DFT results

We ran self-consistent phonons (a learned potential corrected by r2SCAN, on DFT's structure as the potential relaxed it when warm) on Sr3CaO4 (Pm-3m) (temperature: 300) and found that its lowest static frequency in the superlattice at 300 K by SCPH in a potential corrected to r2SCAN is 72 cm⁻¹, its static frequency of the softest mode that doubles the cell at 300 K by SCPH in a potential corrected to r2SCAN is 92 cm⁻¹, its static frequency of the lowest optical mode at Γ at 300 K by SCPH in a potential corrected to r2SCAN is 121 cm⁻¹, its static frequency of the lowest optical mode at Γ, if it's polar, at 300 K by SCPH in a potential corrected to r2SCAN is 121 cm⁻¹, its anharmonicity σ, with zero-point motion, at 300 K by SCPH in a potential corrected to r2SCAN is 0.25 and its volume at 300 K by SCPH in a potential corrected to r2SCAN is 16.64 Å³ per atom.